Calculated properties

Formula & Method & Remark & Closest Cu-Cu approach [Å] \\
\hline
the Σ3 (7 7 -11)/(-5 -5 13)[1-10] asymmetric tilt grain boundary in fcc Cu & r²SCAN & a lower structure may exist & 2.39 \\